Computed values

Sn substituting for Ti at the (011) twin boundary in C54 TiSi2, 0.88 solute atoms per nm², with a the shortest axis and c the longest / PBEsol (remark: not checked against measurements) / segregation energy from the same sort of site in bulk TiSi$_2$ (negative if bound) at the most stable site: -0.86 eV